{"compound": "the gas-phase ligand exchange TaBr5 + Al(CH3)3 → Ta(CH3)Br4 + Al(CH3)2Br", "method": "ωB97X-D3(BJ)", "change in entropy from reactants to products at 298 K and 1 bar [J/(mol K)]": 21.1, "zero-point vibrational energy contribution to the heat of reaction [kJ/mol]": 2.8}
{"compound": "oxidative addition reaction CuCl + SiH2Cl2 → Cu(SiH2Cl)Cl2 in the gas phase", "method": "ωB97X-D3(BJ)", "remark": "a species has a lower, rearranged form; a species is a high-lying triplet, not what would really form", "change in entropy from reactants to products at 298 K and 1 bar [J/(mol K)]": -103.4, "zero-point vibrational energy contribution to the heat of reaction [kJ/mol]": -3.4}
{"compound": "exchange reaction TiI4(g) + TiCl4(g) → TiClI3(g) + TiCl3I(g)", "method": "ωB97X-D3(BJ)", "change in entropy from reactants to products at 298 K and 1 bar [J/(mol K)]": 27.4, "zero-point vibrational energy contribution to the heat of reaction [kJ/mol]": 0.0}
{"compound": "gas-phase reaction WF6 + Si(OCH3)(OSiH3)3 → W(CH3O)F5 + SiF(OSiH3)3", "system": "second reactant: a molecular model of a methoxy group; surface modeled: silica", "method": "ωB97X-D3(BJ)", "change in entropy from reactants to products at 298 K and 1 bar [J/(mol K)]": 13.4, "zero-point vibrational energy contribution to the heat of reaction [kJ/mol]": 0.6}
{"compound": "gas-phase oxygen transfer Ir(acac)(CO) + N2O → IrO(acac)(CO) + N2", "system": "acac: acetylacetonate", "method": "ωB97X-D3(BJ)", "change in entropy from reactants to products at 298 K and 1 bar [J/(mol K)]": 7.0, "zero-point vibrational energy contribution to the heat of reaction [kJ/mol]": -9.2}
{"compound": "gas-phase reaction Mo(MeCp)(CO)(NO) + B(OH)(OSiH3)2 → MoH(OB(OSiH3)2)(MeCp)(CO)(NO)", "system": "second reactant: a molecular model of boron's hydroxyl; surface modeled: silica", "method": "ωB97X-D3(BJ)", "change in entropy from reactants to products at 298 K and 1 bar [J/(mol K)]": -202.0, "zero-point vibrational energy contribution to the heat of reaction [kJ/mol]": -3.0}
{"compound": "the gas-phase ligand exchange HfCl4 + Zn(C2H5)2 → Hf(C2H5)Cl3 + Zn(C2H5)Cl", "method": "ωB97X-D3(BJ)", "change in entropy from reactants to products at 298 K and 1 bar [J/(mol K)]": 17.5, "zero-point vibrational energy contribution to the heat of reaction [kJ/mol]": -1.3}
{"compound": "the gas-phase ligand exchange TaI5 + AlH(CH3)2 → TaHI4 + Al(CH3)2I", "method": "ωB97X-D3(BJ)", "change in entropy from reactants to products at 298 K and 1 bar [J/(mol K)]": 15.2, "zero-point vibrational energy contribution to the heat of reaction [kJ/mol]": 5.6}
{"compound": "gas-phase silyl group transfer between Zn(C2H5)2 and SiHCl3 producing Zn(SiCl3)(C2H5) and C2H6", "method": "ωB97X-D3(BJ)", "change in entropy from reactants to products at 298 K and 1 bar [J/(mol K)]": -11.4, "zero-point vibrational energy contribution to the heat of reaction [kJ/mol]": 6.1}
{"compound": "exchange reaction MoO2F2(g) + SiH2Cl2(g) → MoO2ClF(g) + SiH2ClF(g)", "method": "ωB97X-D3(BJ)", "change in entropy from reactants to products at 298 K and 1 bar [J/(mol K)]": 11.0, "zero-point vibrational energy contribution to the heat of reaction [kJ/mol]": 0.8}
{"compound": "the gas-phase oxidative addition CuCl + HI → CuHClI", "method": "ωB97X-D3(BJ)", "remark": "a species has a lower, rearranged form; a species is a high-lying triplet, not what would really form", "change in entropy from reactants to products at 298 K and 1 bar [J/(mol K)]": -106.7, "zero-point vibrational energy contribution to the heat of reaction [kJ/mol]": 3.9}
{"compound": "the gas-phase oxidative addition Pt(CH3)2 + N2H4 → Pt(CH3)2(NH2)2", "method": "ωB97X-D3(BJ)", "change in entropy from reactants to products at 298 K and 1 bar [J/(mol K)]": -175.2, "zero-point vibrational energy contribution to the heat of reaction [kJ/mol]": 5.0}
{"compound": "the gas-phase protolysis AlH(CH3)2 + HI → AlH(CH3)I + CH4", "method": "ωB97X-D3(BJ)", "change in entropy from reactants to products at 298 K and 1 bar [J/(mol K)]": -8.7, "zero-point vibrational energy contribution to the heat of reaction [kJ/mol]": 14.0}
{"compound": "the gas-phase abstraction SiHCl3 + Cl → SiCl3 + HCl", "method": "ωB97X-D3(BJ)", "change in entropy from reactants to products at 298 K and 1 bar [J/(mol K)]": 27.3, "zero-point vibrational energy contribution to the heat of reaction [kJ/mol]": -6.4}
{"compound": "gas-phase reaction Mo(cyclo[CH2CHCHCHCHCHCH])(CO)2 + Si(NH2)4 → MoH(cyclo[CH2CHCHCHCHCHCH])(NHSi(NH2)3)(CO)2", "system": "second reactant: a molecular model of an amino group; surface modeled: silicon nitride", "method": "ωB97X-D3(BJ)", "change in entropy from reactants to products at 298 K and 1 bar [J/(mol K)]": -179.8, "zero-point vibrational energy contribution to the heat of reaction [kJ/mol]": -2.2}
{"compound": "gas-phase protolysis Mo(N(CH3)2)4 + CH3OH → Mo(N(CH3)2)3(CH3O) + HN(CH3)2", "method": "ωB97X-D3(BJ)", "change in entropy from reactants to products at 298 K and 1 bar [J/(mol K)]": 27.2, "zero-point vibrational energy contribution to the heat of reaction [kJ/mol]": 3.3}